DFT results

GeO4Zr (#65) by PBE -> theoretical electronic band gap 1.39 eV
W7Mo (P-4m2), Zr substituting for W (site 2 of 3), 14.3% Zr by PBEsol -> density of states N(E) averaged over approximately E_F ± 0.4 eV 0.620 states/eV per atom